We ran PBE on Zr2CN [R-3m] and found that its electronic DOS in a window of about ±0.2 eV centered on the Fermi energy is 0.257 states/eV per atom and its ⟨vF⟩ is 8.044 10⁵ m/s.
We ran PBE on dhcp Pd (ε_biax = +1% in the (0001) plane) and found that its electronic DOS in a window of about ±0.2 eV centered on the Fermi energy is 2.289 states/eV per atom, its ⟨vF⟩ is 2.156 10⁵ m/s, its E_strain is 2.508 meV per atom and its direction-averaged in-plane stress σip (positive for tension) is 2.368 GPa.
When PtNiGeSi [P21/m] (-1.5% [010] uniaxial strain) is calculated with r²SCAN, the electronic DOS in a window of about ±0.2 eV centered on the Fermi energy is 0.348 states/eV per atom, the E_strain is 1.310 meV per atom and the applied uniaxial stress (σ > 0 for tension) is -2.042 GPa.
We ran r²SCAN on TiNiSi2 [P4/mmm] and found that its electronic DOS in a window of about ±0.2 eV centered on the Fermi energy is 0.457 states/eV per atom and its ⟨vF⟩ is 4.383 10⁵ m/s.
We ran PBE+U on Na2ReMoO6 [R-3] and found that its electronic DOS in a window of about ±0.2 eV centered on the Fermi energy is 0.275 states/eV per atom.
When TiSi [Cmmm] (+1% [001] uniaxial strain) is calculated with PBEsol, the electronic DOS in a window of about ±0.2 eV centered on the Fermi energy is 0.565 states/eV per atom, the ⟨vF⟩ is 4.664 10⁵ m/s, the E_strain is 0.668 meV per atom and the applied uniaxial stress (σ > 0 for tension) is 1.687 GPa.
We ran PBE+D3(BJ) on PtBi2 [I4/mmm] (ε_biax = +1% in the (001) plane) and found that its electronic DOS in a window of about ±0.2 eV centered on the Fermi energy is 0.449 states/eV per atom, its E_strain is 1.854 meV per atom and its direction-averaged in-plane stress σip (positive for tension) is 1.081 GPa.
When NbWN2Br2 [Cm] is calculated with PBE+D3(BJ), the electronic DOS in a window of about ±0.2 eV centered on the Fermi energy is 0.300 states/eV per atom.